First-principles data

Crystal & Space group & Method & Result \\
\hline
orthorhombic FeCrO2F2 & Pmm2, no. 25 & r2SCAN+U+rVV10 & bulk modulus K 81 GPa \\
monoclinic Rb3Zr2P5S18 & Cc, no. 9 & r2SCAN+rVV10 & hole effective mass along b 4.4 m0; effective hole mass parallel to a 5.2 m0 \\
tetragonal CsAg2CeF8 & I422, no. 97 & HSE & max. abs. magnetic moment per Ag atom (within atomic spheres) 0.34 μ_B \\
monoclinic Sr3CuAu & C2/m, no. 12 & r²SCAN & Cu-site V_zz 3.77 ×10²¹ V/m²; Cu-site field-gradient asymmetry parameter 0.87; magnitude of the Cu quadrupole coupling constant 20.1 MHz; highest pure quadrupole resonance frequency of copper 11.2 MHz \\